Calculated properties

| Crystal | System | Functional | Remark | Shortest bond length C-C [Å] | Longest bond length C-C [Å] | Height above the adsorbate-free surface's top heavy atom [Å] |
|---|---|---|---|---|---|---|
| OH-terminated amorphous SiO2 (4.1 OH nm⁻²) | C atom (in a molecule with no bond to the surface; bonded to 3 C) of intact adsorbed benzaldehyde, coverage 0.69 per nm² | r2SCAN+rVV10 | one small patch, and a learned potential made the glass; the surface is metastable, as it has a lower form; at best metastable, as a reacted form is lower | 1.40 | 1.44 | -0.4 |